TiPdAuIn (space group F-43m) by GGA-PBEsol => mean density of states in a window of roughly ±0.2 eV centred on EF 0.591 states/eV per atom, mean carrier speed at the Fermi energy 4.140 10⁵ m/s, second-order elastic constant C11 153.1 GPa, second-order elastic constant C12 154.9 GPa, second-order elastic constant C44 70.14 GPa, Drude plasma energy ħω_p averaged over directions 4.194 eV
orthorhombic NbW2C2N (space group #38) by WC => mean density of states in a window of roughly ±0.2 eV centred on EF 0.139 states/eV per atom
TaTiSi (space group Fmmm), on the lattice of HfTiSi by DFT-LDA => mean density of states in a window of roughly ±0.2 eV centred on EF 0.742 states/eV per atom
Ta4Au (space group Fmmm) by v2-sregTM => mean density of states in a window of roughly ±0.2 eV centred on EF 0.939 states/eV per atom